According to RPBE ΔSCF on r2SCAN+rVV10 geometries, a surface Pt atom (bonded to H and 9 Pt; 0.2 Å above the adsorbate-free surface's top heavy atom) beside reacted HBr (split into Br (on Pt) and H (on Pt)) on Pt(111) (clean surface) (at a coverage of 0.94/nm²) (remark: other products may be lower) has a Pt 4f7/2 core-level binding energy relative to EF (calibrated against one experimental peak) of 71.58 eV and a Pt 4f7/2 binding energy shift relative to the substrate peak of 0.51 eV.